DFT results

rutile-type CoF2(100), 9.2 Å thick film; PBE+U; net spin moment 1.00 μB/atom
SnGeSi (space group Ima2); RPBE; DOS within ~0.2 eV of E_F 0.080 states/eV per atom
ordered Ge0.5Si2.5N4 (space group Pm), sulfur-for-nitrogen substitution (S_N) (site 1 of 8), 1 out of 24; SevenNet-0+D3(BJ) (machine-learned potential); substitutional energy 2.96 eV
HgTe(10-10) (space group P3_221), 9.6 Å thick film; WC; EA 3.74 eV [measured: HgTe (F-43m): electron affinity 5.5 eV]
ordered HfGe0.5Si1.5N4 (space group Cm); DFT (LDA); m_h* (harmonic average over directions) 0.908 m_0
FeBC(10-10) (space group P6_3mc), 9.4 Å thick film; DFT-PBEsol (remark: doubtful: the cells may differ in a second way, such as a distortion that only some of them made, so their differences needn't come from the stated change); DOS within ~0.2 eV of E_F 0.520 states/eV per atom; near-E_F spin polarization -46.18 %; highest spin moment of any atom 2.575 μ_B
3C-SiC (space group F-43m); HSE06@PBE; calculated E_g 2.28 eV [measured: band gap 2.39 eV (3C)]
orthorhombic GeS (space group Pnma), sheet, 4 layers; rev-vdW-DF2; cleavage energy E_cl 0.51 J/m²